Computed values

Q: What does r²SCAN+DMFT at 600 K with a fixed double counting, paramagnetic give for MnTa (space group I4₁/amd)?
A: The paramagnet's gap by DMFT is 0.0 eV, the largest instantaneous local moment along one axis by DMFT is 2.14 μB and the paramagnet's largest lasting local moment along one axis by DMFT is 0.77 μB.